Q: What does PBEsol give for WSiC2 (P3m1)?
A: The unit cell dimension a is 3.098 Å, the c-axis length is 22.03 Å, the density is 8.559 g/cc, the mean NN distance is 1.940 Å, the shortest Si–neighbor distance in the first coordination shell is 1.888 Å and the d$_{max}$ from Si to its first coordination shell is 1.911 Å.

Task: estimate the PBEsol result for Ru4RhCoAl6 (P4mm) (+1.5% biaxial strain in the (001) plane).
Answer: unit cell dimension a 4.247 Å, c-axis length 8.773 Å, density 7.638 g/cc, mean NN distance 2.570 Å, shortest Rh–neighbor distance in the first coordination shell 2.589 Å and d$_{max}$ from Rh to its first coordination shell 2.596 Å

Task: estimate the PBEsol result for CuBiO$_{2}$ (P4mm, no. 99).
Answer: unit cell dimension a 4.020 Å, c-axis length 3.459 Å, density 9.045 g/cc and mean NN distance 2.104 Å

Q: What does PBE+D3(BJ) give for Ga2TeSe (P-6m2) (-2.4% biaxial strain in the (0001) plane)?
A: The unit cell dimension a is 3.843 Å, the c-axis length is 16.48 Å, the density is 5.453 g/cc, the mean NN distance is 2.496 Å, the shortest Te–neighbor distance in the first coordination shell is 2.616 Å and the d$_{max}$ from Te to its first coordination shell is 2.616 Å.